HSE predicts that the yttrium-nitrogen pair (YZr–NO) in zircon (ZrSiO<sub>4</sub>) (charge 0, spin 1, about Cs symmetry, nucleus: O with 1 Si at 1.63 Å and 2 Zr at 2.15 to 2.30 Å, 2.6 Å from the atom with the most spin, mean of 2 alike) has an atomic p spin population ρ<sub>p</sub> (PAW sphere) of 0.054 electrons. GGA-PBEsol predicts that ScN (Fm-3m) (in shear on (111) along [11-2], other stresses relaxed) has a true stress in shear at 1.4% strain of 2.31 GPa, a true stress in shear at 3.5% strain of 5.81 GPa and a true stress in shear at 7% strain of 11.6 GPa. ωB97X-D3(BJ) gives the gas-phase protolysis Ir(acac)(cod) + CH3CH(CH3)OH → Ir(CH3CH(CH3)O)(cod) + Hacac (Hacac: acetylacetone (enol), acac: acetylacetonate, cod: 1,5-cyclooctadiene) a ΔS<sub>rxn</sub> at 298 K and 1 bar of 6.4 J/(mol K) and a zero-point vibrational energy contribution to the heat of reaction of -3.4 kJ/mol. LAK on r2SCAN geometries gives an In atom (bonded to 5 O; 3.65 Å from the defect) at an O vacancy holding two H (charge +2; as one H on metal and a hydroxyl; the missing O was bonded to 2 In and 1 Ga; nearest metals Ga at 1.9 Å, In at 2.2 Å, In at 2.2 Å, In at 3.4 Å and In at 3.7 Å) in amorphous indium-gallium oxide (2:1 In:Ga) (remark: such values missed their lab check, which had only other elements; a learned potential made the glass) a C_Q(¹¹⁵In) of 318 MHz. r²SCAN predicts that an extra Sn atom in amorphous Si2N2O (Fermi level at mid-gap) (remark: not checked against measurements; a learned potential made the glass; no lower charge was tried; the guest binds to a flaw of the glass in some cells) has a ground-state charge state of 0.00 e. r²SCAN gives Al on Zn's site next to Na on Zn's site in zinc-blende ZnS (F-43m) (charge 0, Cs symmetry, local vibrational mode: the 2nd highest of 5 found about its light atoms, mainly a stretch of S-Al) (remark: the defect has a further local mode, which wasn't calculated) a proportion of the vibrational mode's kinetic energy localised on the aluminum of the defect of 0.57, a normalized kinetic energy distribution (KED) weight in the mode for a neighboring S atom 2.27 Å away from the defect's Al of 0.30, a fractional contribution to the mode's kinetic energy from the larger contributor of 2 sulfur atoms 2.29 Å from the defect's aluminum of 0.05, a fractional contribution to the mode's kinetic energy from the smaller contributor of 2 sulfur atoms 2.29 Å from the defect's aluminum of 0.04 and an angle of the mode eigenvector to a ⟨111⟩ axis at the defect's aluminum atom of 13 degrees. r²SCAN gives the Mg-Mg pair (Mg on Cu's site) in Cu (Fm-3m) (108-site supercell) a d(Mg–Mg) in the lowest-energy structure found of 3.54 Å. rev-vdW-DF2 gives Ru(cyclo[CH2CHCHCHCHCH])(C6H6) adsorbed on Al/Ru-terminated RuAl(110) (remark: this method missed its lab check; an adsorbate's ring lies on the surface, and has nearly left its metal) a formation energy referenced to solid Ru and gas-phase CH<sub>4</sub> and H<sub>2</sub> of 11.32 eV.